formula; system; theory; remark; result
gaseous InMe(nBu); name: butyl(methyl)indium; binary-encounter-Bethe (BEB) theory on G0W0 levels//ωB97X-D3(BJ); not checked against measurements; "electron-impact ionization rate coefficient (Maxwellian electrons, kT = 2 eV) 1.1e-15 m³/s; electron-impact ionization rate coefficient (Maxwellian electrons, kT = 3 eV) 6.4e-15 m³/s; electron-impact ionization rate coefficient (Maxwellian electrons, kT = 5 eV) 3.3e-14 m³/s; electron-impact ionization rate coefficient (Maxwellian electrons, kT = 10 eV) 1.5e-13 m³/s"
gaseous NiCl(OH); name: chloro(hydroxo)nickel; binary-encounter-Bethe (BEB) theory on Hartree-Fock orbitals with an ωB97M-V threshold; not checked against measurements; "electron-impact ionization rate coefficient (Maxwellian electrons, kT = 2 eV) 1e-16 m³/s; electron-impact ionization rate coefficient (Maxwellian electrons, kT = 3 eV) 1.1e-15 m³/s; electron-impact ionization rate coefficient (Maxwellian electrons, kT = 5 eV) 8.1e-15 m³/s"
gaseous ZrCp(NMe2)3; name: (cyclopentadienyl)tris(dimethylamido)zirconium; binary-encounter-Bethe (BEB) theory on G0W0 levels//ωB97X-D3(BJ); not checked against measurements; "electron-impact ionization rate coefficient (Maxwellian electrons, kT = 2 eV) 2.2e-15 m³/s; electron-impact ionization rate coefficient (Maxwellian electrons, kT = 3 eV) 1.3e-14 m³/s; electron-impact ionization rate coefficient (Maxwellian electrons, kT = 5 eV) 7.2e-14 m³/s; electron-impact ionization rate coefficient (Maxwellian electrons, kT = 10 eV) 3.3e-13 m³/s"
gaseous O3; name: ozone; binary-encounter-Bethe (BEB) theory on G0W0 levels//ωB97X-D3(BJ); "not checked against measurements; spin-contaminated"; "electron-impact ionization rate coefficient (Maxwellian electrons, kT = 2 eV) 2.5e-17 m³/s; electron-impact ionization rate coefficient (Maxwellian electrons, kT = 3 eV) 3.2e-16 m³/s; electron-impact ionization rate coefficient (Maxwellian electrons, kT = 5 eV) 2.9e-15 m³/s; electron-impact ionization rate coefficient (Maxwellian electrons, kT = 10 eV) 2e-14 m³/s"
gaseous Si(iPr)F2; name: difluoro(isopropyl)silicon; binary-encounter-Bethe (BEB) theory on G0W0 levels//ωB97X-D3(BJ); not checked against measurements; "electron-impact ionization rate coefficient (Maxwellian electrons, kT = 2 eV) 2.2e-16 m³/s; electron-impact ionization rate coefficient (Maxwellian electrons, kT = 3 eV) 1.9e-15 m³/s; electron-impact ionization rate coefficient (Maxwellian electrons, kT = 5 eV) 1.4e-14 m³/s; electron-impact ionization rate coefficient (Maxwellian electrons, kT = 10 eV) 8e-14 m³/s"
gaseous Ge(NH2)2; name: diamidogermanium; binary-encounter-Bethe (BEB) theory on G0W0 levels//ωB97X-D3(BJ); not checked against measurements; "electron-impact ionization rate coefficient (Maxwellian electrons, kT = 2 eV) 4.5e-16 m³/s; electron-impact ionization rate coefficient (Maxwellian electrons, kT = 3 eV) 3.1e-15 m³/s; electron-impact ionization rate coefficient (Maxwellian electrons, kT = 5 eV) 1.7e-14 m³/s; electron-impact ionization rate coefficient (Maxwellian electrons, kT = 10 eV) 7.6e-14 m³/s"
gaseous WO2Me; name: methyldioxotungsten; binary-encounter-Bethe (BEB) theory on G0W0 levels//ωB97X-D3(BJ); not checked against measurements; "electron-impact ionization rate coefficient (Maxwellian electrons, kT = 2 eV) 2.3e-16 m³/s; electron-impact ionization rate coefficient (Maxwellian electrons, kT = 3 eV) 2e-15 m³/s; electron-impact ionization rate coefficient (Maxwellian electrons, kT = 5 eV) 1.4e-14 m³/s; electron-impact ionization rate coefficient (Maxwellian electrons, kT = 10 eV) 7.3e-14 m³/s"
gaseous B(NH2); name: amidoboron; binary-encounter-Bethe (BEB) theory on G0W0 levels//ωB97X-D3(BJ); not checked against measurements; "electron-impact ionization rate coefficient (Maxwellian electrons, kT = 2 eV) 2.5e-16 m³/s; electron-impact ionization rate coefficient (Maxwellian electrons, kT = 3 eV) 1.6e-15 m³/s; electron-impact ionization rate coefficient (Maxwellian electrons, kT = 5 eV) 8.7e-15 m³/s; electron-impact ionization rate coefficient (Maxwellian electrons, kT = 10 eV) 3.8e-14 m³/s"
gaseous Sc(allyl)3; name: tris(allyl)scandium; binary-encounter-Bethe (BEB) theory on Hartree-Fock orbitals with an ωB97M-V threshold; not checked against measurements; "electron-impact ionization rate coefficient (Maxwellian electrons, kT = 2 eV) 1.5e-15 m³/s; electron-impact ionization rate coefficient (Maxwellian electrons, kT = 3 eV) 8.6e-15 m³/s; electron-impact ionization rate coefficient (Maxwellian electrons, kT = 5 eV) 4.4e-14 m³/s; electron-impact ionization rate coefficient (Maxwellian electrons, kT = 10 eV) 2e-13 m³/s"
gaseous ZrCl4(NHMe2); name: tetrachloro(dimethylamine)zirconium; binary-encounter-Bethe (BEB) theory on G0W0 levels//ωB97X-D3(BJ); not checked against measurements; "electron-impact ionization rate coefficient (Maxwellian electrons, kT = 2 eV) 4.8e-16 m³/s; electron-impact ionization rate coefficient (Maxwellian electrons, kT = 3 eV) 4.7e-15 m³/s; electron-impact ionization rate coefficient (Maxwellian electrons, kT = 5 eV) 3.4e-14 m³/s; electron-impact ionization rate coefficient (Maxwellian electrons, kT = 10 eV) 1.8e-13 m³/s"
gaseous GaMe(SH); name: methyl(sulfanyl)gallium; binary-encounter-Bethe (BEB) theory on G0W0 levels//ωB97X-D3(BJ); not checked against measurements; "electron-impact ionization rate coefficient (Maxwellian electrons, kT = 2 eV) 6.2e-16 m³/s; electron-impact ionization rate coefficient (Maxwellian electrons, kT = 3 eV) 3.9e-15 m³/s; electron-impact ionization rate coefficient (Maxwellian electrons, kT = 5 eV) 2.1e-14 m³/s; electron-impact ionization rate coefficient (Maxwellian electrons, kT = 10 eV) 9.1e-14 m³/s"
gaseous Mo(MeCp)(CO)2(NO); name: dicarbonyl(methylcyclopentadienyl)(nitrosyl)molybdenum; binary-encounter-Bethe (BEB) theory on G0W0 levels//ωB97X-D3(BJ); not checked against measurements; "electron-impact ionization rate coefficient (Maxwellian electrons, kT = 2 eV) 1.3e-15 m³/s; electron-impact ionization rate coefficient (Maxwellian electrons, kT = 3 eV) 8.1e-15 m³/s; electron-impact ionization rate coefficient (Maxwellian electrons, kT = 5 eV) 4.4e-14 m³/s; electron-impact ionization rate coefficient (Maxwellian electrons, kT = 10 eV) 2.1e-13 m³/s"